Formula & System & Functional & Remark & Result \\
\hline
the gas-phase reaction AlCpI2 → AlCpI + I & - & ωB97M-V//PBE0-D3(BJ) & not checked against measurements & 298 K enthalpy of reaction 306.2 kJ mol⁻¹ \\
gas-phase reaction TaH3Cp2 → TaH2Cp2 + H & - & ωB97M-V//PBE0-D3(BJ) & not checked against measurements & 298 K enthalpy of reaction 262.0 kJ mol⁻¹ \\
the gas-phase reaction YBr3 + H2O → YBr2(OH) + HBr & - & PBE0-D3(BJ) & not checked against measurements & molar enthalpy of reaction, Δ_rH_m, at 298 K 42.4 kJ mol⁻¹; entropy change of the reaction at 298 K and 1 bar 11 J/(mol K) \\
gas-phase reaction Cu(Me-amd) + H2O → Cu(OH) + HMe-amd & Me-amd: N,N'-dimethylacetamidinato & PBE0-D3(BJ) & not checked against measurements & molar enthalpy of reaction, Δ_rH_m, at 298 K 41.6 kJ mol⁻¹; entropy change of the reaction at 298 K and 1 bar 14 J/(mol K) \\
the gas-phase ligand exchange HfI4 + Al(CH3)3 → Hf(CH3)I3 + Al(CH3)2I & - & r²SCAN-D4//ωB97X-D3(BJ) & not checked against measurements & H(products) − H(reactants) at 298 K 11.6 kJ mol⁻¹ \\
the gas-phase addition MoOF4 + N2H4 → Mo(NH2NH)(OH)F4 & - & PW6B95-D3(BJ)//ωB97X-D3(BJ) & not checked against measurements & H(products) − H(reactants) at 298 K -10.2 kJ mol⁻¹ \\
gas-phase reaction Zn(C2H5)Cl → ZnCl + C2H5 & - & r²SCAN+rVV10//PBE0-D3(BJ) & not checked against measurements & 298 K enthalpy of reaction 268.6 kJ mol⁻¹ \\
gas-phase reaction Si(OMe)3(O2CH) → SiH(OMe)3 + CO2 & - & ωB97M(2)//PBE0-D3(BJ) & not checked against measurements & molar enthalpy of reaction, Δ_rH_m, at 298 K 79.0 kJ mol⁻¹ \\
gas-phase reaction Al(CH3CH(CH3)O)(CH3)2 + cyclo[CH2SiH2CH2SiH2] → Al(CH2SiH2CH2SiH2CH3)(CH3CH(CH3)O)(CH3) & second reactant: a molecular model of a carbosilane ring of two Si; surface modeled: a low-k organosilicate & PW6B95-D3(BJ)//ωB97X-D3(BJ) & not checked against measurements; the new group bends back onto the metal, which a surface may not allow & H(products) − H(reactants) at 298 K -113.9 kJ mol⁻¹ \\
the gas-phase reaction YF3 + H2O → YF2(OH) + HF & - & ωB97M-V//PBE0-D3(BJ) & not checked against measurements & molar enthalpy of reaction, Δ_rH_m, at 298 K 53.6 kJ mol⁻¹; ΔG$_{rxn}$ at 298 K and 1 bar 52 kJ mol⁻¹; ΔG$_{rxn}$ at 500 K and 1 bar 51 kJ mol⁻¹; ΔG$_{rxn}$ at 700 K and 1 bar 49 kJ mol⁻¹ \\
gas-phase reaction Si(CH3)3(N(CH3)2) + cyclo[OSiH2OSiH2OSiH2] → Si(CH3)3(OSiH2OSiH2OSiH2N(CH3)2) & second reactant: a molecular model of a siloxane ring of three Si; surface modeled: silica & PBE0-D3(BJ)//ωB97X-D3(BJ) & not checked against measurements & H(products) − H(reactants) at 298 K -54.3 kJ mol⁻¹ \\
gas-phase reaction NH3 + SiCl(OSiH3)3 → HCl + Si(NH2)(OSiH3)3 & second reactant: a molecular model of a chloride; surface modeled: silica & ωB97M-V//ωB97X-D3(BJ) & not checked against measurements & H(products) − H(reactants) at 298 K 28.9 kJ mol⁻¹; reaction Gibbs free energy (T = 100 °C, p = 1 bar) 32.1 kJ mol⁻¹; reaction Gibbs free energy (T = 200 °C, p = 1 bar) 32.3 kJ mol⁻¹; reaction Gibbs free energy (T = 300 °C, p = 1 bar) 32.1 kJ mol⁻¹; reaction Gibbs free energy (T = 400 °C, p = 1 bar) 31.7 kJ mol⁻¹ \\
the gas-phase reaction SiH3OCH(CH2N(CH3)2)(CH3) → CH3N(CH2)CH3 + SiH3OCHCH3 & - & PBE0-D3(BJ) & not checked against measurements & 298 K enthalpy of reaction 317.2 kJ mol⁻¹; Δ$_{r}$S(298 K, 1 bar) 227 J/(mol K) \\
gas-phase reaction SiCl3OCH(CH2N(CH3)2)(CH3) → CH3N(CH3)CH2CHCH2 + SiCl3OH & - & r²SCAN+rVV10//PBE0-D3(BJ) & not checked against measurements & 298 K enthalpy of reaction 82.4 kJ mol⁻¹ \\
the gas-phase abstraction Sc(MeCp)3 + H → Sc(cyclo[C(CH2)CHCHCHCH])(MeCp)2 + H2 & - & ωB97M-V//ωB97X-D3(BJ) & this method missed its lab check on transition metals' reaction enthalpies & H(products) − H(reactants) at 298 K -81.5 kJ mol⁻¹; reaction Gibbs free energy (T = 100 °C, p = 1 bar) -88.2 kJ mol⁻¹; reaction Gibbs free energy (T = 200 °C, p = 1 bar) -90.4 kJ mol⁻¹; reaction Gibbs free energy (T = 300 °C, p = 1 bar) -92.8 kJ mol⁻¹; reaction Gibbs free energy (T = 400 °C, p = 1 bar) -95.3 kJ mol⁻¹ \\
gas-phase reaction WO2Cl2 → WO2Cl + Cl & - & ωB97M-V//PBE0-D3(BJ) & - & 298 K enthalpy of reaction 438.9 kJ mol⁻¹ \\
gas-phase abstraction Ir(acac)(CO)2 + OH → Ir(CH3C(O)CHC(CH2)O)(CO)2 + H2O & acac: acetylacetonate & ωB97M-V//ωB97X-D3(BJ) & this method missed its lab check on transition metals' reaction enthalpies & H(products) − H(reactants) at 298 K -94.6 kJ mol⁻¹; reaction Gibbs free energy (T = 100 °C, p = 1 bar) -97.6 kJ mol⁻¹; reaction Gibbs free energy (T = 200 °C, p = 1 bar) -98.8 kJ mol⁻¹; reaction Gibbs free energy (T = 300 °C, p = 1 bar) -100.0 kJ mol⁻¹; reaction Gibbs free energy (T = 400 °C, p = 1 bar) -101.4 kJ mol⁻¹ \\
gas-phase reaction TaMe5 + HF → TaMe4F + CH4 & - & CCSD(T)//PBE0-D3(BJ) & - & molar enthalpy of reaction, Δ_rH_m, at 298 K -209.6 kJ mol⁻¹ \\
the gas-phase reaction MoO2I2 → MoO2I + I & - & r²SCAN-D4//PBE0-D3(BJ) & not checked against measurements & 298 K enthalpy of reaction 292.5 kJ mol⁻¹ \\
gas-phase reaction V(OiPr)4 + H2O → V(OH)(OiPr)3 + iPrOH & - & ωB97M(2)//PBE0-D3(BJ) & not checked against measurements & molar enthalpy of reaction, Δ_rH_m, at 298 K 20.5 kJ mol⁻¹ \\
insertion NbCl$_{5}$(g) + SiH$_{2}$(g) → Nb(SiH$_{2}$Cl)Cl$_{4}$(g) & - & CCSD(T)//ωB97X-D3(BJ) & the same calculation in ωB97M-V missed its lab check on transition metals' reaction enthalpies & H(products) − H(reactants) at 298 K -222.6 kJ mol⁻¹ \\
the gas-phase reaction CH3CHCCCH2 → CH2CCCCH2 + H2 & - & r²SCAN+rVV10//PBE0-D3(BJ) & not checked against measurements & 298 K enthalpy of reaction 148.8 kJ mol⁻¹ \\
the gas-phase reaction Ir(CH2CHCHCH2)Cp → Ir(CH2CHCHCH2) + Cp & - & rev-vdW-DF2//PBE0-D3(BJ) & not checked against measurements & 298 K enthalpy of reaction 495.8 kJ mol⁻¹ \\
WF$_{6}$ + SiCl$_{3}$ → WF$_{5}$ + SiCl$_{3}$F (abstraction, gas phase) & - & r²SCAN-D4//ωB97X-D3(BJ) & the same calculation in ωB97M-V missed its lab check on transition metals' reaction enthalpies; strong spin-orbit coupling is left out & H(products) − H(reactants) at 298 K -92.7 kJ mol⁻¹ \\